Computed values

gas-phase reaction Si(allyl)(OMe)3 → Si(OMe)3 + allyl / CCSD(T)//PBE0-D3(BJ) (remark: not checked against measurements; the program warned about an electronic state) / bond dissociation enthalpy at 298 K 341.1 kJ/mol
gas-phase reaction SnH2(PMe3) → SnH2 + PMe3 / ωB97M-V//PBE0-D3(BJ) in PySCF (remark: not checked against measurements) / bond dissociation enthalpy at 298 K 109.9 kJ/mol
gas-phase reaction AlH2(NEtMe) → AlH(NEtMe) + H / ωB97M-V//PBE0-D3(BJ) (remark: not checked against measurements) / bond dissociation enthalpy at 298 K 367.3 kJ/mol / Gibbs energy of reaction at 298 K and 1 bar 335 kJ/mol / Gibbs energy of reaction at 500 K and 1 bar 312 kJ/mol / Gibbs energy of reaction at 700 K and 1 bar 289 kJ/mol
gas-phase reaction InCl3(CO) → InCl3 + CO / CCSD(T)//PBE0-D3(BJ) / bond dissociation enthalpy at 298 K 31.5 kJ/mol
gas-phase reaction Ga(CF3)3 → Ga(CF3)2 + CF3 / ωB97M(2)//PBE0-D3(BJ) (remark: not checked against measurements) / bond dissociation enthalpy at 298 K 292.2 kJ/mol
gas-phase reaction Pd(PMe3)2 → Pd(PMe3) + PMe3 / ωB97M-V//PBE0-D3(BJ) (remark: not checked against measurements) / bond dissociation enthalpy at 298 K 147.5 kJ/mol / Gibbs energy of reaction at 298 K and 1 bar 103 kJ/mol / Gibbs energy of reaction at 500 K and 1 bar 69 kJ/mol / Gibbs energy of reaction at 700 K and 1 bar 36 kJ/mol
gas-phase reaction RhCp(CO)(PMe3) → RhCp(PMe3) + CO / ωB97M-V//PBE0-D3(BJ) (remark: not checked against measurements; unsure, as CCSD(T) disagrees; a ground state's spin is unsure) / bond dissociation enthalpy at 298 K 231.3 kJ/mol / Gibbs energy of reaction at 298 K and 1 bar 180 kJ/mol / Gibbs energy of reaction at 500 K and 1 bar 145 kJ/mol / Gibbs energy of reaction at 700 K and 1 bar 110 kJ/mol
gas-phase reaction Si(SiH3)Cl3 → Si(SiH3)Cl2 + Cl / PBE0-D3(BJ) / bond dissociation enthalpy at 298 K 438.0 kJ/mol / reaction entropy at 298 K and 1 bar 150 J/(mol K)
the gas-phase reaction ZrCl3(StBu) → ZrCl3 + StBu / ωB97M(2)//PBE0-D3(BJ) (remark: not checked against measurements) / bond dissociation enthalpy at 298 K 352.8 kJ/mol
gas-phase reaction CH2I2 → CHI2 + H / ωB97M-V//PBE0-D3(BJ) / bond dissociation enthalpy at 298 K 404.6 kJ/mol / Gibbs energy of reaction at 298 K and 1 bar 368 kJ/mol / Gibbs energy of reaction at 500 K and 1 bar 341 kJ/mol / Gibbs energy of reaction at 700 K and 1 bar 314 kJ/mol
gas-phase reaction WCl5(PMe3) → WCl5 + PMe3 / r2SCAN-D4//PBE0-D3(BJ) (remark: this method missed its lab check; spin-orbit coupling is treated only roughly) / bond dissociation enthalpy at 298 K 143.1 kJ/mol
gas-phase reaction PbH → Pb + H / CCSD(T)//PBE0-D3(BJ) (remark: spin-orbit coupling is treated only roughly) / bond dissociation enthalpy at 298 K 178.6 kJ/mol